[DD-PBE0 on HSE06 geometries] baddeleyite (O2Zr), C–Al defect pair (C(O)–Al(Zr)), charge 0, spin 1/2, on the O site with 3 Zr at a mean 2.09 Å, about C1 symmetry, nucleus: Zr with 7 O at 2.03 to 2.34 Å, 3.31 Å from the atom with the most spin (remark: this charge is never the stable one): quadrupolar coupling constant of ⁹¹Zr = 29.5 MHz, spin density integrated over the atom's Voronoi cell = 0.012 electrons